Ni(iPr-dad)2 adsorbed on Al-terminated Ni2Al3(10-11), iPr-dad: 1,4-diisopropyl-1,4-diazabutadiene by rev-vdW-DF2 => zero-point energy change on adsorption -0.03 eV, net Bader charge on the adsorbate -1.69 e, work function change on adsorption (one adsorbate per 1.93 nm²) -0.73 eV, highest harmonic wavenumber of the adsorbate 3052 cm-1
rearranged form of bare β-Ga2O3(010), after adsorbing 20.4 H per nm², removal of one surface atom as H2O(g), 1.37 nm² cell by RPBE//r2SCAN+rVV10 (remark: not checked against measurements; a rebuilt layer, which a real surface needn't reach; an upper bound) => removal energy (at the easiest site found, with any ligands taken from the surface) 0.21 eV
zinc blende BeO, relaxed lattice, no epitaxial constraint by RPA@r2SCAN on r2SCAN+rVV10 geometries (remark: not checked against measurements) => energy relative to the wurtzite phase 14.4 meV per formula unit
Ru (space group P63/mmc), cleavage through a sheet of Mo on Ru sites in the (0001) plane, 3.95 Mo per nm² or 1 per 4 primitive cells of the plane, neutral cell, cut between atomic planes 2.13 Å apart by r2SCAN+rVV10 on r2SCAN geometries (remark: not checked against measurements) => relaxed work of separation (both faces together) 6.56 J/m²
non-crystalline Al<sub>2</sub>O<sub>3</sub> layer over a non-crystalline InGa<sub>3</sub>Zn<sub>2</sub>O<sub>8</sub> underlayer, O atom (bonded to 1 Ga at 1.84 Å and 2 Zn at 1.89 to 1.92 Å; 2.7 Å from the defect's centre; 1.4 Å into the amorphous InGa3Zn2O8 from the interface) at a Ga vacancy with added H (charge -2; 1.6 Å into the amorphous InGa3Zn2O8 from the interface) in a stack by PBEsol ΔSCF on HSE06 geometries (remark: atoms' shifts narrowly missed their lab check; one small model of the interface; includes a wider rearrangement of the stack; atoms move off their sites) => core-level O 1s binding-energy shift (relative to the same atom without the defect) -0.90 eV, initial-state part of the O 1s shift (relative to the same atom without the defect) -0.86 eV, final-state (screening) part of the O 1s shift (relative to the same atom without the defect) -0.04 eV
(101) surface of α-cristobalite SiO<sub>2</sub> with a single-silanol density of 4.9 nm⁻², surface O atom (bonded to Si, and to Sb of the adsorbate; 0.3 Å below the adsorbate-free surface's top heavy atom) beside the adsorbed product of the step O-SbCl2* + Te(SiMe3)2 → O-SbCl(Te(SiMe3))* + SiMe3Cl (earlier: SbCl3 binds at O-H and loses Cl as HCl), adsorbed at a surface density of 0.61 × 10¹⁴ per cm² by PBEsol ΔSCF on r2SCAN+rVV10 geometries (remark: its lab check passed, but had no case like this; the product may have lower forms; less sure, as electrons probably drifted into a level that the hole pulls down) => core-level O 1s binding energy (from the vacuum level of the adsorbate-free surface, calibrated to one measured line) 536.71 eV, core-level O 1s binding-energy shift (relative to the substrate's own line) -1.23 eV
bulk TiO<sub>2</sub> crystal (space group P42/mnm), etch reaction TiO2(s) + 4 iPrOH(g) → Ti(OiPr)4(g) + 2 H2O(g) by ωB97M-V//r2SCAN+rVV10 (remark: only r2SCAN+rVV10 has a lab check's verdict) => overall reaction energy per atom removed 0.80 eV
bare Ir(111), ordered monolayer of the sulfonic acid C18H38O3S (R-SO3H → RSO3* + ½ H2, R = octadecyl), 3.93 molecules per nm², 1 per cell by optB88-vdW on rev-vdW-DF2 geometries (remark: not checked against measurements; a thicker slab probably binds a little more strongly) => reaction energy per molecule (from the uncoated surface and the gas, negative if favourable) -3.16 eV